amorphous oxide of In and Zn in the atomic ratio 1:5, O atom (bonded to 1 In and 3 Zn; 2.98 Å from the defect) at interstitial H (charge +1; as a hydroxyl; nearest metals Zn at 2.4 Å, Zn at 2.4 Å, Zn at 2.5 Å, Zn at 2.6 Å and Zn at 2.7 Å) / HSE06 on r2SCAN geometries (remark: such values missed their lab check; a learned potential made the glass; includes a lasting rearrangement of the glass) / nuclear quadrupole coupling constant C_Q of ¹⁷O: 2.54 MHz
amorphous oxide of Ga and Zn in the atomic ratio 2:1, O atom (bonded to 2 Ga and 2 Zn at 1.89 to 2.05 Å), defect-free, quenched sample 8 / DFT (r2SCAN) (remark: such values missed their lab check; a learned potential made the glass) / nuclear quadrupole coupling constant C_Q of ¹⁷O: -2.83 MHz / quadrupolar asymmetry: 0.69
amorphous In-Ga oxide (In:Ga = 2:1), O atom (bonded to 4 In; 3.26 Å from the defect) at an O vacancy holding two H (charge 0; as two H on metals; the missing O was bonded to 4 In; nearest metals In at 2.2 Å, In at 2.2 Å, In at 2.3 Å, In at 2.4 Å and Ga at 3.7 Å) / LAK on r2SCAN geometries (remark: such values missed their lab check; a learned potential made the glass) / nuclear quadrupole coupling constant C_Q of ¹⁷O: 1.90 MHz
amorphous indium gallium zinc oxide with an atomic ratio of In:Ga:Zn = 1:2:1, O atom (bonded to 2 In, 1 Ga and 1 Zn; 2.87 Å from the defect) at interstitial H (charge -1; as H on metal; nearest metals Ga at 1.6 Å, Zn at 2.1 Å, In at 2.8 Å, Zn at 3.0 Å and Zn at 3.2 Å) / HSE06 on r2SCAN geometries (remark: such values missed their lab check; a learned potential made the glass; usually not the lowest form at this charge) / nuclear quadrupole coupling constant C_Q of ¹⁷O: 2.93 MHz
amorphous oxide of Ga and Zn in the atomic ratio 1:5, O atom (bonded to 1 Ga and 3 Zn; 3.62 Å from the defect) at an O vacancy (charge +2; the missing O was bonded to 2 Ga and 1 Zn; nearest metals Ga at 2.1 Å, Zn at 2.6 Å, Zn at 3.0 Å, Ga at 3.3 Å and Zn at 3.4 Å) / HSE06 on r2SCAN geometries (remark: such values missed their lab check; a learned potential made the glass; the sign means little, as η is near 1) / nuclear quadrupole coupling constant C_Q of ¹⁷O: -3.11 MHz
amorphous In-Ga-Zn oxide (In:Ga:Zn = 3:1:1), O atom (bonded to 3 In; 3.91 Å from the defect) at an O vacancy holding one H (charge -1; as H on metal; the missing O was bonded to 2 In and 2 Zn; nearest metals Zn at 1.7 Å, In at 2.2 Å, Zn at 2.3 Å, In at 2.6 Å and Zn at 3.7 Å) / HSE06 on r2SCAN geometries (remark: such values missed their lab check; a learned potential made the glass; it may ionize in a larger cell; metals trap two of the electrons, and in HSE06 such forms are almost never as stable as charge +1) / nuclear quadrupole coupling constant C_Q of ¹⁷O: 4.48 MHz
amorphous oxide of Ga and Zn in the atomic ratio 5:1, O atom (bonded to 3 Ga; 1.68 Å from the defect) at interstitial H (charge +1; as a hydroxyl; nearest metals Ga at 2.3 Å, Ga at 2.4 Å, Ga at 2.7 Å, Ga at 2.9 Å and Ga at 3.0 Å) / HSE06 on r2SCAN geometries (remark: such values missed their lab check; a learned potential made the glass) / nuclear quadrupole coupling constant C_Q of ¹⁷O: 3.93 MHz
amorphous oxide of In and Zn in the atomic ratio 2:1, O atom (bonded to 2 In and 1 Zn; 3.50 Å from the defect) at an O vacancy (charge +2; the missing O was bonded to 4 In; nearest metals In at 2.4 Å, In at 2.5 Å, In at 2.5 Å, In at 2.7 Å and Zn at 3.5 Å) / DFT (r2SCAN) (remark: such values missed their lab check; a learned potential made the glass) / nuclear quadrupole coupling constant C_Q of ¹⁷O: 5.00 MHz / quadrupolar asymmetry: 0.20
amorphous In-Ga-Zn oxide (In:Ga:Zn = 2:1:3), O atom (bonded to 2 In and 1 Zn; 3.08 Å from the defect) at an O vacancy (charge 0; the missing O was bonded to 2 In and 1 Zn; nearest metals In at 1.7 Å, In at 2.2 Å, Zn at 2.4 Å, In at 3.0 Å and In at 3.1 Å) / LAK on r2SCAN geometries (remark: such values missed their lab check; a learned potential made the glass) / nuclear quadrupole coupling constant C_Q of ¹⁷O: 3.37 MHz
amorphous In-Ga-Zn oxide (In:Ga:Zn = 1:3:6), O atom (bonded to 1 Ga and 2 Zn; 2.97 Å from the defect) at an O vacancy holding two H (charge +2; as one H on metal and a hydroxyl; the missing O was bonded to 4 Zn; nearest metals Zn at 1.8 Å, Zn at 2.1 Å, Zn at 2.7 Å, Zn at 2.9 Å and Ga at 3.5 Å) / HSE06 on r2SCAN geometries (remark: such values missed their lab check; a learned potential made the glass) / nuclear quadrupole coupling constant C_Q of ¹⁷O: 4.16 MHz
amorphous Ga-Zn oxide (Ga:Zn = 1:2), O atom (bonded to 3 Zn; 2.81 Å from the defect) at interstitial H (charge -1; as a hydroxyl; nearest metals Ga at 2.5 Å, Zn at 2.6 Å, Zn at 2.7 Å, Zn at 2.8 Å and Ga at 2.8 Å) / HSE06 on r2SCAN geometries (remark: such values missed their lab check; a learned potential made the glass; metals trap two of the electrons, and in HSE06 such forms are almost never as stable as charge +1) / nuclear quadrupole coupling constant C_Q of ¹⁷O: 4.40 MHz
amorphous In-Ga-Zn oxide (In:Ga:Zn = 3:2:1), O atom (bonded to 1 In, 1 Ga and 1 Zn; 3.45 Å from the defect) at interstitial H (charge -1; as a hydroxyl; nearest metals Ga at 2.6 Å, In at 2.7 Å, In at 2.8 Å, In at 3.0 Å and In at 3.4 Å) / DFT (r2SCAN) (remark: such values missed their lab check; a learned potential made the glass; it may ionize in a larger cell; metals trap two of the electrons, and in HSE06 such forms are almost never as stable as charge +1) / nuclear quadrupole coupling constant C_Q of ¹⁷O: -5.57 MHz / quadrupolar asymmetry: 0.80
amorphous oxide of In and Ga in the atomic ratio 1:1, O atom (bonded to 2 In and 1 Ga; 3.92 Å from the defect) at interstitial H (charge +1; as a hydroxyl; nearest metals Ga at 2.3 Å, Ga at 2.4 Å, Ga at 2.7 Å, Ga at 2.8 Å and In at 2.9 Å) / LAK on r2SCAN geometries (remark: such values missed their lab check; a learned potential made the glass) / nuclear quadrupole coupling constant C_Q of ¹⁷O: 4.14 MHz
amorphous In-Zn oxide (In:Zn = 1:1), O atom (bonded to 2 In and 1 Zn; 3.98 Å from the defect) at an O vacancy with one H 2.2 Å away (charge -1; as H on metal; the missing O was bonded to 2 In and 1 Zn; the metals nearest to the vacant site are Zn at 1.7 Å, In at 1.7 Å, In at 1.9 Å, Zn at 3.1 Å and Zn at 3.5 Å) / DFT (r2SCAN) (remark: such values missed their lab check; a learned potential made the glass; it may ionize in a larger cell; metals trap two of the electrons, and in HSE06 such forms are almost never as stable as charge +1) / nuclear quadrupole coupling constant C_Q of ¹⁷O: 5.13 MHz / quadrupolar asymmetry: 0.33
amorphous indium gallium zinc oxide with an atomic ratio of In:Ga:Zn = 1:1:4, O atom (bonded to 1 In, 1 Ga and 2 Zn; 3.11 Å from the defect) at interstitial H (charge -1; as H on metal; nearest metals Zn at 1.6 Å, Zn at 1.7 Å, In at 2.9 Å, In at 2.9 Å and Zn at 3.0 Å) / LAK on r2SCAN geometries (remark: such values missed their lab check; a learned potential made the glass; usually not the lowest form at this charge) / nuclear quadrupole coupling constant C_Q of ¹⁷O: 2.05 MHz
amorphous indium gallium zinc oxide with an atomic ratio of In:Ga:Zn = 1:4:1, O atom (bonded to 2 Ga and 1 Zn; 2.54 Å from the defect) at interstitial H (charge -1; as H on metal; nearest metals Ga at 1.7 Å, Ga at 1.8 Å, Ga at 2.7 Å, Ga at 2.9 Å and Zn at 3.2 Å) / LAK on r2SCAN geometries (remark: such values missed their lab check; a learned potential made the glass; usually not the lowest form at this charge) / nuclear quadrupole coupling constant C_Q of ¹⁷O: 5.02 MHz
amorphous In-Ga-Zn oxide (In:Ga:Zn = 2:3:1), O atom (bonded to 3 Ga at 1.85 to 2.00 Å), defect-free, quenched sample 6 / DFT (r2SCAN) (remark: such values missed their lab check; a learned potential made the glass) / nuclear quadrupole coupling constant C_Q of ¹⁷O: 5.88 MHz / quadrupolar asymmetry: 0.17
amorphous oxide of In and Ga in the atomic ratio 1:2, O atom (bonded to 2 In and 2 Ga at 1.92 to 2.34 Å), defect-free, quenched sample 5 / DFT (r2SCAN) (remark: such values missed their lab check; a learned potential made the glass) / nuclear quadrupole coupling constant C_Q of ¹⁷O: 4.60 MHz / quadrupolar asymmetry: 0.09
amorphous oxide of In and Ga in the atomic ratio 3:1, O atom (bonded to 3 In and 1 Ga; 2.55 Å from the defect) at interstitial H (charge -1; as H on metal; nearest metals In at 1.8 Å, In at 2.1 Å, In at 2.3 Å, In at 2.8 Å and In at 3.5 Å) / LAK on r2SCAN geometries (remark: such values missed their lab check; a learned potential made the glass; usually not the lowest form at this charge) / nuclear quadrupole coupling constant C_Q of ¹⁷O: 2.30 MHz
amorphous indium gallium zinc oxide with an atomic ratio of In:Ga:Zn = 4:1:1, O atom (bonded to 3 In and 1 Zn at 2.02 to 2.25 Å), defect-free, quenched sample 5 / HSE06 on r2SCAN geometries (remark: such values missed their lab check; a learned potential made the glass) / nuclear quadrupole coupling constant C_Q of ¹⁷O: -1.71 MHz
melt-quenched amorphous InGaZnO4 (quench rate 3 K/ps), O atom (bonded to 3 In and 1 Zn; 3.13 Å from the defect) at an O vacancy (charge +2; the missing O was bonded to 1 In, 1 Ga and 1 Zn; nearest metals In at 2.1 Å, Ga at 2.4 Å, Zn at 2.7 Å, Ga at 3.6 Å and Ga at 3.7 Å) / HSE06 on r2SCAN geometries (remark: such values missed their lab check; a learned potential made the glass; includes a lasting rearrangement of the glass; the sign means little, as η is near 1) / nuclear quadrupole coupling constant C_Q of ¹⁷O: -3.17 MHz
amorphous oxide of Ga and Zn in the atomic ratio 1:1, O atom (bonded to 1 Ga and 2 Zn; 3.53 Å from the defect) at an O vacancy (charge 0; the missing O was bonded to 2 Ga and 2 Zn; nearest metals Ga at 1.2 Å, Ga at 1.6 Å, Zn at 2.4 Å, Zn at 2.4 Å and Zn at 3.4 Å) / HSE06 on r2SCAN geometries (remark: such values missed their lab check; a learned potential made the glass) / nuclear quadrupole coupling constant C_Q of ¹⁷O: 5.17 MHz
amorphous In-Ga-Zn oxide (In:Ga:Zn = 5:1:3), O atom (bonded to 1 In, 1 Ga and 1 Zn; 2.67 Å from the defect) at an O vacancy holding one H (charge +1; as H on metal; the missing O was bonded to 1 In, 1 Ga and 1 Zn; nearest metals Ga at 1.7 Å, Zn at 1.8 Å, In at 2.3 Å, Zn at 3.4 Å and In at 3.5 Å) / DFT (r2SCAN) (remark: such values missed their lab check; a learned potential made the glass) / nuclear quadrupole coupling constant C_Q of ¹⁷O: 4.27 MHz / quadrupolar asymmetry: 0.51
amorphous indium gallium zinc oxide with an atomic ratio of In:Ga:Zn = 1:1:2, O atom (bonded to 2 Ga and 1 Zn at 1.84 to 2.03 Å), defect-free, quenched sample 8 / DFT (r2SCAN) (remark: such values missed their lab check; a learned potential made the glass) / nuclear quadrupole coupling constant C_Q of ¹⁷O: 3.90 MHz / quadrupolar asymmetry: 0.38